At the r2SCAN+U shifted to the HSE06 gap level, YVF5 in C2/c, No. 15 shows a refractive index at 589 nm (along b) of 1.48, a refractive index at 589 nm (along c) of 1.49 and a refractive index at 589 nm (perpendicular to the bc plane) of 1.53. According to r2SCAN+rVV10 shifted to the HSE06 gap, C16H12N2S4 in P-1, No. 2 has a refractive index at 589 nm (nearly perpendicular to the bc plane) of 1.62, a refractive index at 589 nm (at 21° from c) of 2.06 and a refractive index at 589 nm (at 10° from b) of 2.39. At the r2SCAN+U shifted to the HSE06 gap level, RbCaVF6 in Imma shows a refractive index at 589 nm (along a) of 1.44, a refractive index at 589 nm (along b) of 1.49 and a refractive index at 589 nm (along c) of 1.49. At the r2SCAN shifted to the HSE06 gap level, Rb2HgF4 in I4/mmm shows a refractive index at 589 nm (across c) of 1.55 and a refractive index at 589 nm (along c) of 1.54. According to r2SCAN+rVV10 shifted to the HSE06 gap, C20H14O10Zn in P-1, No. 2 has a refractive index at 589 nm (at 10° from b) of 1.57, a refractive index at 589 nm (at 29° from a) of 1.93 and a refractive index at 589 nm (at 26° from c) of 2.32. At the r2SCAN+U shifted to the HSE06 gap level, MgMn4O8 in Pc, No. 7 shows a refractive index at 589 nm (at 25° from b) of 2.31, a refractive index at 589 nm (at 27° from a) of 2.34 and a refractive index at 589 nm (nearly perpendicular to the ab plane) of 2.45. According to r2SCAN+U shifted to the HSE06 gap, NiMnTeO6 in P4_2nm, No. 102 has a refractive index at 589 nm (across c) of 2.71 and a refractive index at 589 nm (along c) of 2.93. At the r2SCAN shifted to the HSE06 gap + SOC level, Cs2AgBi in Cmcm, No. 63 shows a refractive index at 589 nm (along a) of 2.90, a refractive index at 589 nm (along b) of 4.32 and a refractive index at 589 nm (along c) of 3.83.